Compound & Space group & Functional & Number of 4d electrons per yttrium atom in filled states & Barycentre of the filled part of the Y 4d band referenced to the Fermi energy [eV] & Number of 3d electrons per copper atom in filled states & Barycentre of the filled part of the Cu 3d band referenced to the Fermi energy [eV] & Number of 3d electrons per zinc atom in filled states & Barycentre of the filled part of the Zn 3d band referenced to the Fermi energy [eV] \\
\hline
Ga$_4$ZnCu$_3$Y$_2$ & P$\bar{4}$m2 & r2SCAN meta-GGA & 2.1 & -2.30 & 9.7 & -3.45 & 9.9 & -7.52 \\